Calculated properties

[a collision-limit estimate on CCSD(T)//PBE0-D3(BJ)] gas-phase reaction Ti(iBu)Cl3 → TiCl3 + iBu (remark: not checked against measurements): upper-bound log10 k(p→∞) at 200 °C, with k in s⁻¹ = -4.9, upper-bound log10 k(p→∞) at 300 °C, with k in s⁻¹ = -0.6, upper-bound log10 k(p→∞) at 400 °C, with k in s⁻¹ = 2.5
[HSE06 on r2SCAN geometries] amorphous In-Zn mixed oxide with a molar In-to-Zn ratio of 1:3, O atom (neighbours Zn at 2.00 Å (which has 5 O), Zn at 2.03 Å (4 O), Zn at 2.03 Å (5 O), In at 2.11 Å (5 O); 2.57 Å from the defect) at interstitial H (charge 0; as H on metal; nearest metals Zn at 1.7 Å, Zn at 2.1 Å, Zn at 2.5 Å, Zn at 2.8 Å and Zn at 3.1 Å) (remark: a learned potential made the glass; the structure isn't a minimum in HSE06; this form is never the stable one in HSE06): oxygen-17 isotropic hyperfine coupling (HFC) = -26.2 MHz, smallest-magnitude principal value of the ¹⁷O hyperfine tensor = -8.5 MHz, intermediate-magnitude principal value of the ¹⁷O hyperfine tensor = -8.5 MHz, ¹⁷O HFC tensor principal value of greatest magnitude = -61.7 MHz
[CCSD(T)//ωB97X-D3(BJ)] gaseous BF3(NHMe2), name: (dimethylamine)trifluoroboron (remark: not checked against measurements): IE_v = 12.47 eV, adiabatic ionization energy (cation is a weakly bound complex of fragments) = 9.28 eV
[optB88-vdW//r2SCAN+rVV10] Mo(110) (clean surface), reaction MoO2Br2 → MoOBr2* + O*, lateral cell area: 1.12 nm² (remark: r2SCAN+rVV10 missed its lab check on barriers; a higher saddle may lie on the way; a structure isn't fully relaxed; an unconfirmed saddle; the adsorbed molecule has a nearly broken bond): Ea from the adsorbed state = 0.08 eV
[optB88-vdW//r2SCAN+rVV10] a-SiO2 with a surface OH coverage of 4.1 per nm², reaction [C2H3O2]* + Ru(EtCp)(NC4H4) → EtCp* + [C2H3O2]Ru(NC4H4) (Ru(EtCp)(NC4H4) = (ethylcyclopentadienyl)(pyrrolyl)ruthenium) at a full inhibitor layer of acetic acid (bound by AcOH + OH* → C2H3O2* + H2O; 3.4 per nm²), lateral cell area: 1.45 nm² (remark: not checked against measurements; one patch of a glass that a learned potential made; the by-product is still bonded; the slab has a lower form): ΔE_rxn from separated reactants to the byproduct-bound intermediate = 1.17 eV
[optB88-vdW//r2SCAN+rVV10] amorphous WO3 with 4.1 OH per nm² (a model of tungsten's native oxide), reaction O-[C3H9Si]* + Ru(EtCp)2 → O-Ru(EtCp)* + [C3H9Si]EtCp (Ru(EtCp)2 = bis(ethylcyclopentadienyl)ruthenium) at a full inhibitor layer of (dimethylamino)trimethylsilane (bound by SiMe3(NMe2) + H* → SiC3H9* + C2H7N; 2.7 per nm²), 1.46 nm² cell (remark: not checked against measurements; from a constrained structure, not a true saddle; one patch of a glass that a learned potential made): apparent activation energy relative to the separated reactants = 4.07 eV, Ea from the adsorbed state = 4.95 eV
[B2GP-PLYP-D3(BJ)//ωB97X-D3(BJ)] the gas-phase dissociative ionization e⁻ + PH(OMe) → PH + OCH3⁺ (rearranged) + 2 e⁻ (remark: not checked against measurements): thermodynamic energy threshold E_thr at 0 K = 10.49 eV
[rev-vdW-DF2] NH* + O* -> OH* + N* step on the Ru(0001) slab: nitrogen-hydrogen distance in the activated complex (bond being broken) = 1.30 Å, hydrogen-oxygen distance in the activated complex (bond being formed) = 1.30 Å, imaginary frequency of the transition state (magnitude, rigid slab) = 1657 cm-1, q_Bader(ads) at the TS = -1.40 e, E_ZPE(TS) − E_ZPE(IS) = -0.15 eV